Calculated properties

HSE06 run on tetragonal LiCuGa2Se4 (space group I-42m) finished: effective mass of electrons = 0.16 m₀
SOGGA run on orthorhombic MgInBr3 (space group Pnma), (010) facet, 7.8 Å thick layer (remark: doubtful: it includes the strain energy of another functional's geometry) finished: E_surf = 0.2 J m⁻²
rev-vdW-DF2 run on monoclinic SrGe2Br6 (space group C2/m) finished: volume per atom = 32 Å3/atom
r²SCAN run on YHfNi2Al4 (space group Amm2), neutral Y vacancy, 32-atom cell finished: average outward movement of the atoms coordinating the defect site = -0.080 angstrom, maximum host-atom displacement = 0.153 angstrom
TM run on tetragonal BaAg2BiAs (space group P4/nmm), Rb on the Ba site (Rb_Ba), 1 out of 8 (remark: doubtful: it includes the strain energy of another functional's geometry) finished: ΔE_sub = 1.8 eV
LDA run on Zn3CuS4 (space group P-43m) finished: G_VRH = 25.10 GPa, Young's modulus (Voigt–Reuss–Hill average) = 68.79 GPa, formation energy referenced to the F-43m phases of ZnS and CuS = 46.88 meV atom⁻¹, Poisson's ratio (Voigt–Reuss–Hill average) = 0.370, polycrystalline P-wave velocity = 5.268 km s⁻¹, transverse elastic wave velocity in the polycrystal = 2.392 km s⁻¹
PET-OMat-S (machine-learned potential) run on In6GaAlN8 (space group Pm), neutral N interstitial, 32-atom cell, from the pure elements finished: defect formation enthalpy ΔH_f = 2.4 eV
PBEsol run on CaAlSiH (space group P3m1), (11-20) surface, 10.3 Å film finished: electron affinity = 3.9 eV